First-principles data

* ZnGeO3 (zinc metagermanate) (space group Pnma), Cu_Zn, 1 out of 8: r²SCAN net spin moment of the cell 1 μB, largest spin moment on one atom 0.684 μB
* ZrWGe (zirconium tungsten germanide) (space group Pnma): GGA-PBEsol lowest optical phonon at the zone centre (negative if imaginary) 100.1 cm⁻¹
* WMo3S6Te2 (space group Pm), H_i^0, pure-element reservoirs, 24-atom supercell: PET-OMAD-S (machine-learned potential) (remark: doubtful: it includes the strain energy of another functional's geometry) defect formation energy 0.6 eV
* K2PtCl6-type rubidium hexachlorotitanate(IV): HSE06 bulk modulus 11 GPa
* Sr2TiO3F2(100) surface (space group P4/nmm), 7.5 Å thick film: SevenNet-l3i5 (machine-learned potential) surface energy 0.5 J/m2
* intermetallic MgCoZn11 (space group P-1): AM05 density of states within about 0.4 eV of the Fermi level 0.352 states/eV per atom
* YRh2As2 (yttrium rhodium arsenide) (space group P4/nmm), (100) surface, 8.3 Å thick film: AM05 (remark: doubtful: it includes the strain energy of another functional's geometry) surface energy 1.2 J/m2
* SrAg2GaSn (space group Imm2), neutral Sr vacancy, 25-atom cell, from the pure elements: r²SCAN defect formation energy 3.0 eV